According to PBEsol, P42/nmc-phase Hf0.5Zr0.5O2 whose cation sites are 6.25% La and whose O sites are 1.56% vacant, the vacancies compensating the dopant (fully relaxed, single Hf15Zr15La2O63 SQS) (remark: not checked against measurements; the tetragonal cell is distorted, and is tetragonal only on average) has a pseudocubic short-axis length of 5.105 Å, a pseudocubic lattice parameter b_pc, with a_pc ≤ b_pc ≤ c_pc of 5.113 Å and a long-axis lattice parameter of the pseudocubic cell of 5.182 Å.